| crystal | space group | system | functional | remark | result |
|---|---|---|---|---|---|
| monoclinic ZrO2 | P21/c | Si on Zr's site next to a vacancy of O, charge 0, on the O site with 3 Zr at 2.05 to 2.16 Å | r2SCAN | - | Bader charge of one O atom 4.0 Å from the defect center -1.36 e; Bader charge of one O atom 5.2 Å from the defect center -1.34 e |
| freestanding GeO2 thin film with (100) surfaces and 12 cation layers derived from the orthorhombic α-PbO2-type structure (Pbcn) | - | pristine surface, indexed using lattice parameters 4.3, 5.3 and 4.8 Å | r2SCAN+rVV10 | not checked against measurements | average bond length in cation layer 1 from the surface (averaged over both surfaces) 1.837 angstrom; average bond length in cation layer 2 from the surface (averaged over both surfaces) 1.885 angstrom; average bond length in cation layer 3 from the surface (averaged over both surfaces) 1.891 angstrom; average bond length in cation layer 4 from the surface (averaged over both surfaces) 1.891 angstrom; average bond length in cation layer 5 from the surface (averaged over both surfaces) 1.891 angstrom; average bond length in cation layer 6 from the surface (averaged over both surfaces) 1.891 angstrom |